DFT results

PBEsol on r2SCAN+rVV10 geometries gives a free-standing (001) slab of antipolar orthorhombic (Pbca) HfO2 with 6 cation layers (indexed with a = 10.0 Å, b = 5.2 Å, c = 5.0 Å, clean slab, 2 Hf replaced by Gd in the middle layers, with 1 O vacancy, per 52 Å² cell) (remark: not checked against measurements; includes a rearrangement of a face) a dopant formation energy with bixbyite Gd2O3 as source and monoclinic HfO2 as sink of 0.322 eV per Gd and an absolute change in vacuum-level offset upon doping of 1.05 eV.
PBEsol on r2SCAN+rVV10 geometries predicts that a vacuum-separated ZrO2 (111) slab containing 6 cation planes and constructed from the non-centrosymmetric orthorhombic structure (space group Pca2_1) (polar axis c, 1 OH⁻ on the positive face and 1 H⁺ on the negative face, with 2 Gd for Zr and 1 O vacancy per 46 Å² cell, dopants in the outermost cation layer at the positive face) (remark: not checked against measurements; includes a lasting rearrangement of the host) has a dopant formation energy with bixbyite Gd2O3 as source and monoclinic ZrO2 as sink of -0.852 eV per Gd.